With MACE-MPA-0 (machine-learned potential), we obtain for a neutral hafnium antisite on the palladium site (Hf_Pd) in hafnium zirconium palladium silicide Hf2ZrPd4Si4 (C2/m, No. 12) (33-atom cell, from the pure elements) a formation energy of 1.70 eV.